Simulation summary

β-Si3N4 in P63/m, vacancy of Si, charge -1, spin 1/2, about C1 symmetry, nucleus: N with 1 N at 1.50 Å and 2 Si at 1.73 to 1.77 Å, part of the defect, 4.01 Å from the atom with the most spin; HSE06; smallest-magnitude principal value of the ¹⁴N hyperfine tensor: 0.00 MHz; principal component of A(¹⁴N) with the second-largest magnitude: -0.26 MHz; A(¹⁴N) principal value (largest in magnitude): -0.27 MHz; core polarisation term of the ¹⁴N isotropic HFCC: 0.01 MHz
gallium nitride, chromium-for-gallium substitution (Cr_Ga), charge 0, spin 3/2, about C1 symmetry, nucleus: N with 3 Ga at 1.95 Å and 1 Cr at 1.96 Å, 1.96 Å from the atom with the most spin; HSE06; smallest-magnitude principal value of the ¹⁴N hyperfine tensor: -2.96 MHz; principal component of A(¹⁴N) with the second-largest magnitude: -3.56 MHz; A(¹⁴N) principal value (largest in magnitude): -5.52 MHz; core polarisation term of the ¹⁴N isotropic HFCC: 0.49 MHz
orthorhombic disilicon dinitride oxide in Cmc2_1, orthorhombic, aluminum-for-silicon substitution (Al_Si), charge 0, spin 1/2, about C1 symmetry, nucleus: N with 2 Si at 1.68 to 1.70 Å and 1 Al at 1.81 Å, 2.89 Å from the atom with the most spin; HSE06; smallest-magnitude principal value of the ¹⁴N hyperfine tensor: 2.86 MHz; principal component of A(¹⁴N) with the second-largest magnitude: 3.03 MHz; A(¹⁴N) principal value (largest in magnitude): 11.8 MHz; core polarisation term of the ¹⁴N isotropic HFCC: -2.82 MHz
aluminum nitride, interstitial nitrogen (N_i), charge +2, spin 1/2, about C1 symmetry, nucleus: N with 4 Al at 1.82 to 1.91 Å, 2.84 Å from the atom with the most spin; HSE06; smallest-magnitude principal value of the ¹⁴N hyperfine tensor: 3.63 MHz; principal component of A(¹⁴N) with the second-largest magnitude: 3.64 MHz; A(¹⁴N) principal value (largest in magnitude): 8.75 MHz; core polarisation term of the ¹⁴N isotropic HFCC: -1.52 MHz
h-BN in P63/mmc, vacancy of N, at the measured lattice, charge 0, spin 1/2, about Cs symmetry, nucleus: N with 3 B at 1.44 to 1.48 Å, 2.81 Å from the atom with the most spin, mean of 2 alike; HSE06; smallest-magnitude principal value of the ¹⁴N hyperfine tensor: -1.43 MHz; principal component of A(¹⁴N) with the second-largest magnitude: -2.06 MHz; A(¹⁴N) principal value (largest in magnitude): -2.37 MHz; core polarisation term of the ¹⁴N isotropic HFCC: 0.06 MHz